{"formula": "MnCo3(110) surface", "sg": "#225", "xc": "r2SCAN", "work function [eV]": 4.90}
{"formula": "Ti2TaTl", "sg": "Cmcm", "case": "(100) surface", "xc": "r2SCAN", "work function [eV]": 3.32}
{"formula": "MgZr8(130) surface", "sg": "#63", "xc": "PBEsol", "work function [eV]": 3.28}
{"formula": "K3Au5In", "sg": "Imma", "case": "(001) surface", "xc": "r2SCAN", "work function [eV]": 3.25}
{"formula": "ErTiGe(001) surface", "sg": "#129", "xc": "r2SCAN", "work function [eV]": 2.80}
{"formula": "FeCoSi2(101) surface", "sg": "#4", "xc": "r2SCAN", "work function [eV]": 4.99}
{"formula": "Ti6IrZn(111) surface", "sg": "#200", "xc": "r2SCAN", "work function [eV]": 3.51}
{"formula": "Ti5GeSi2(102) surface", "sg": "#140", "xc": "r2SCAN", "work function [eV]": 3.98}
{"formula": "YZr2N3(01-11) surface", "sg": "#164", "xc": "LDA", "work function [eV]": 2.48}
{"formula": "Th4C3(0001) surface", "sg": "#166", "xc": "r²SCAN+D4", "work function [eV]": 3.60}
{"formula": "TaBe", "sg": "Cmcm", "case": "(041) surface", "xc": "PBEsol", "work function [eV]": 4.58}
{"formula": "PdCd(100) surface", "sg": "#123", "xc": "r2SCAN", "work function [eV]": 3.97}
{"formula": "RhIrO4", "sg": "Cmmm", "case": "(010) surface", "xc": "r2SCAN", "work function [eV]": 6.21}
{"formula": "SrCu(211) surface", "sg": "#221", "xc": "r²SCAN+rVV10", "work function [eV]": 2.42}
{"formula": "CaPt4Ga2", "sg": "P42/mnm", "case": "(101) surface", "xc": "PBEsol", "work function [eV]": 3.88}
{"formula": "Pr2Co2Al(011) surface", "sg": "#71", "case": "spin polarization neglected", "xc": "PBEsol", "work function [eV]": 2.87}
{"formula": "manganese metal(100) surface", "sg": "#213", "xc": "r2SCAN", "work function [eV]": 3.87, "experiment": "Mn (I-43m): work function 3.95 eV"}
{"formula": "Ca2AuN(010) surface", "sg": "#63", "xc": "r2SCAN", "work function [eV]": 3.99}
{"formula": "Co2Al2Si", "sg": "P-3m1", "case": "(11-20) surface, no spin", "xc": "r2SCAN", "work function [eV]": 4.83}
{"formula": "chromium diboride(10-14) surface", "sg": "#166", "xc": "r2SCAN", "work function [eV]": 5.01, "experiment": "CrB2 (P6/mmm): work function 3.18 eV"}
{"formula": "TaCo2B2(112) surface", "sg": "#139", "case": "spin polarization neglected", "xc": "r2SCAN", "work function [eV]": 4.95}
{"formula": "Zr4BN2(130) surface", "sg": "#63", "xc": "r2SCAN", "work function [eV]": 3.43}
{"formula": "TiTaSe(001) surface", "sg": "#129", "xc": "vdW-DF-cx", "work function [eV]": 4.37}
{"formula": "W2Al(110) surface", "sg": "#139", "xc": "r2SCAN", "work function [eV]": 5.04}
{"formula": "Zr4ZnSi(112) surface", "sg": "#124", "xc": "r2SCAN", "work function [eV]": 3.49}
{"formula": "HfZr4N(71-1) surface", "sg": "#15", "xc": "r2SCAN", "work function [eV]": 3.31}
{"formula": "Ag8Se(211) surface", "sg": "#139", "xc": "r²SCAN+rVV10", "work function [eV]": 4.54}
{"formula": "SrInBi(210) surface", "sg": "#62", "xc": "r²SCAN+rVV10", "work function [eV]": 3.51}
{"formula": "Ni2Be(103) surface", "sg": "#139", "xc": "r2SCAN", "work function [eV]": 5.14}
{"formula": "Nb2B", "sg": "I4/mcm", "case": "(111) surface", "xc": "r2SCAN", "work function [eV]": 3.71}
{"formula": "YRh5(20-21) surface", "sg": "#191", "xc": "r2SCAN", "work function [eV]": 4.26}
{"formula": "ScPt5Si(113) surface", "sg": "#123", "xc": "r2SCAN", "work function [eV]": 5.10}